Computed values

interstitial Ir atom in borosilicate glass with a B:Si ratio of 4:15, charge +2, mean over cells' lowest sites by DFT (r2SCAN) (remark: this method missed its lab check; the glass is a bond-switching model) → d_NN of Ir 2.05 Å